Simulation summary

orthorhombic MgSi in Pnma by DFT (r2SCAN) -> electrons per atom (filled shells, Si 3p) 3.7, band centre from the Fermi level (filled shells, Si 3p) -3.74 eV
monoclinic K4Ti3S14 in C2/c by DFT (r2SCAN) -> r2SCAN gap without the coupling 1.45 eV
tetragonal Mg2IrAu in P4/mmm by DFT (r2SCAN) -> elastic constant (C11) 172 GPa, elastic constant (C12) 111 GPa, elastic constant (C13) 88.6 GPa, elastic constant (C33) 199 GPa, elastic constant (C44) 77.3 GPa, elastic constant (C66) 94.2 GPa
rhombohedral La2CoPtO6 in R-3 by r2SCAN+U -> Neel temperature 20 K, mean field temperature 26 K, Curie Weiss temperature -23 K, magnon bandwidth 5.1 meV, fastest magnon speed 3.1 km/s
hexagonal Ti2CrB6 in P6/mmm by DFT (r2SCAN) -> magnetisation 0.32 T, spin polarisation at Fermi level 33 %
triclinic C26H22N4O10Zn2 in P-1 by r2SCAN+rVV10 shifted to the HSE06 gap -> refractive index at long wavelengths 1.75, electronic permittivity 3.06, refractive index at 589 nm 1.79, birefringence at long wavelengths 0.268, birefringence at 589 nm 0.303, Abbe number 21
CuAu-type copper indium disulfide by r2SCAN shifted to the HSE06 gap -> refractive index at long wavelengths 2.72, electronic permittivity 7.42, refractive index at 589 nm 2.79, birefringence at long wavelengths 0.130, birefringence at 589 nm 0.138, onset of direct absorption at 1 per μm 1.14 eV [experiment: CuInS2 (I-42d): size of the birefringence = 0.0082 (ne < no); CuInS2 (chalcopyrite, I-42d): refractive index = 2.6, electronic permittivity = 6.3 (from refractive index squared)]
tetragonal CoPd6Ag in P4/mmm by DFT (r2SCAN) -> electrons per atom (filled shells, Co 3d) 7.5, band centre from the Fermi level (filled shells, Co 3d) -2.81 eV, electrons per atom (filled shells, Pd 4d) 9.3, band centre from the Fermi level (filled shells, Pd 4d) -2.54 eV, electrons per atom (filled shells, Ag 4d) 9.8, band centre from the Fermi level (filled shells, Ag 4d) -4.32 eV
rhombohedral Cd5TeS4 in R3m by r2SCAN+rVV10 -> bulk over shear modulus 3.74, longitudinal sound speed 3.91 km/s, transverse sound speed 1.74 km/s, mean sound speed 1.96 km/s, Debye temperature 195 K, minimum lattice thermal conductivity 0.46 W/(m K)
orthorhombic TiRuSi in Ima2, 99Ru Mössbauer spectroscopy by DFT (r2SCAN) -> mean isomer shift against Ru metal -0.18 mm/s
tetragonal SrZn2In2 in I4/mmm by DFT (r2SCAN) -> quadrupole coupling size (Zn) 6.90 MHz, highest NQR line (Zn) 2.07 MHz, field gradient Vzz (In) -7.78 ×10²¹ V/m², field gradient's asymmetry (In) 0.00, quadrupole coupling size (In) 145 MHz, highest NQR line (In) 24.2 MHz
orthorhombic MnInZrSe3 in Cmcm by DFT (r2SCAN) -> field gradient Vzz (Mn) -4.23 ×10²¹ V/m², field gradient's asymmetry (Mn) 0.11, quadrupole coupling size (Mn) 33.8 MHz, highest NQR line (Mn) 10.1 MHz, field gradient Vzz (In) -2.05 ×10²¹ V/m², field gradient's asymmetry (In) 0.88
Cr4OF11 in C2 by hybrid DFT (HSE06) -> sizes of the largest moments within atomic spheres (Cr) 2.43 μB, sizes of the largest moments within atomic spheres (O) 0.48 μB
Y3AuIn2 in P4/mmm by DFT (r2SCAN) -> electrons per atom (filled shells, Y 4d) 2.1, band centre from the Fermi level (filled shells, Y 4d) -2.25 eV, electrons per atom (filled shells, Au 5d) 9.6, band centre from the Fermi level (filled shells, Au 5d) -5.13 eV, electrons per atom (filled shells, In 5s) 1.2, band centre from the Fermi level (filled shells, In 5s) -5.81 eV
Tl3LaPu2Te6 in C2/m by r2SCAN+rVV10 -> electron mass (at 3° from a) 6.4 m_e, electron mass (at 3° from the normal to the ab plane) 30 m_e, electron mass (along b) 34 m_e
orthorhombic Rb2NaTlAs2 in Ibam by r2SCAN+rVV10 -> formation energy -0.51 eV per atom
tetragonal Sr2Pd4AgIn3 in P-4m2 by DFT (r2SCAN) -> nearest neighbours (Pd–In) 2.63 Å, nearest neighbours (Pd–Ag) 2.73 Å, nearest neighbours (Sr–Pd) 3.50 Å
monoclinic RbAuBr3 in C2/m by r2SCAN+rVV10 -> elastic constant (C46) -2.7 GPa
KCuTiSeS2 in P21/m by DFT (r2SCAN) -> reflectance (450 nm) 23 %, reflectance (550 nm) 33 %, reflectance (633 nm) 33 %, reflectance (650 nm) 33 %
orthorhombic LaCrO3 (lanthanum orthochromite) in Pnma by r2SCAN+U -> distance to the next valence band of its spin 0.00 eV
Mn2Al5 in C2/m by DFT (r2SCAN) -> states at the Fermi level 0.38 per eV per atom
cubic Ra2CdPoO6 in Fm-3m by DFT (r2SCAN) -> electron density of states mass 0.14 m_e, effective density of conduction states at 300 K 1.2e+18 per cm³, hole mass 1.7 m_e, hole density of states mass 13 m_e, effective density of valence states at 300 K 1.1e+21 per cm³, distance to the next valence band 0.00 eV
rhombohedral RbCeTeSe in R3m by r2SCAN+rVV10 shifted to the HSE06 gap -> calculated onset above band gap 0.12 eV, onset of direct absorption at 10 per μm 3.89 eV, direct absorption at 589 nm 0.00 per μm, efficiency of an ideal solar cell 0.5 μm thick by direct absorption 7.2 %
monoclinic Li4PbSnO6 in C2 by r2SCAN with spin–orbit coupling -> r2SCAN gap with the coupling 2.74 eV
trigonal Ta2NbFe8Ga in P3m1 by DFT (r2SCAN) -> states at Fermi level with spin-orbit coupling 0.66 per eV per atom
rhombohedral K2TlCrI6 in R-3 by r2SCAN+U+rVV10 -> distance to the next valence band of its spin 0.00 eV
rhombohedral La2Rh3Ga in R-3m by DFT (r2SCAN) -> electrons per atom (filled shells, La 5d) 2.2, band centre from the Fermi level (filled shells, La 5d) -2.77 eV, electrons per atom (filled shells, La 4f) 0.2, band centre from the Fermi level (filled shells, La 4f) -2.06 eV, electrons per atom (filled shells, Rh 4d) 8.3, band centre from the Fermi level (filled shells, Rh 4d) -2.48 eV
rhombohedral TlNdSe2 in R-3m by r2SCAN+rVV10 -> elastic constant (C11) 77.7 GPa, elastic constant (C12) 22.6 GPa, elastic constant (C13) 29.7 GPa, elastic constant (C33) 68.1 GPa, elastic constant (C44) 29.1 GPa, elastic constant (C14) 12.0 GPa
orthorhombic NiIr6Ga5 in Immm by DFT (r2SCAN) -> sizes of spin moments (with spin-orbit coupling, Ni) 1.02 μB, sizes of spin moments (with spin-orbit coupling, Ir) 0.10 μB, net spin moment (with spin-orbit coupling) 1.58 μB per formula unit
orthorhombic Y2Co2Zn in Immm by DFT (r2SCAN) -> interband ε2 (0.5 eV) 37, interband ε2 (0.75 eV) 31, interband ε2 (1 eV) 26, interband ε2 (1.25 eV) 28, interband ε2 (1.5 eV) 25, interband ε2 (2 eV) 19
WRh6Zn5 in Cmmm by DFT (r2SCAN) -> states at Fermi level with spin-orbit coupling 0.37 per eV per atom, cohesive energy with spin-orbit coupling 4.32 eV/atom
monoclinic Pb4AsPCl2 in P2/m by r2SCAN+rVV10 -> volume 28.2 Å³ per atom